First-principles data

| crystal | symmetry | system | functional | remark | result |
|---|---|---|---|---|---|
| monoclinic HfO2 (010) | - | 5.2-Å-thick slab | PET-MAD-S 1.6 (machine-learned potential) | - | surface energy σ 2.77 J m-2 |
| SiGeO4 (010) | Cmmm | 12.4-Å-thick slab | LAK | - | valence band maximum below the vacuum level 8.19 eV |
| Li | - | (0001) film, t ≈ 10 Å, outermost Li atoms replaced with Au | LDA | - | theoretical band gap 0.00 eV |
| ZrSn2S6 | C2/m | - | r2SCAN+D3(BJ) | - | theoretical band gap 0.98 eV |
| NaH | Fm-3m | (110) surface, 11.9 Å film | r2SCAN+D3(BJ) | - | theoretical band gap 3.39 eV |
| WRuO4 | P-421m | - | vdW-DF2 | - | density of states within about 0.4 eV of the Fermi energy 0.270 states/eV per atom |
| Hf2Ti2C3N | R-3m | - | LDA | doubtful: it includes the strain energy of another functional's geometry | E_form -1.35 eV per atom |
| TaNbAsP | Imm2 | neutral As-on-P antisite, 36-atom cell, from the pure elements | PBE | doubtful: it includes the strain energy of another functional's geometry | formation energy E_f 1.01 eV |
| AuZn (10-10) | P63/mmc | 13.6-Å-thick slab | rev-vdW-DF2 | doubtful: it includes the strain energy of another functional's geometry | surface energy σ 0.88 J m-2 |
| Al6AsP2Sb3 | Cm | Te substituting for As, 1 in 4 | PBE | doubtful | substitutional energy 0.64 eV |
| PtNiGeSi (100) | Pmn21 | 7.0-Å-thick slab | PBEsol | - | surface energy σ 1.65 J m-2 |
| ScSbSe2Te | R3m | sheet, 2 monolayers | LAK | doubtful | valence band maximum below the vacuum level 3.60 eV |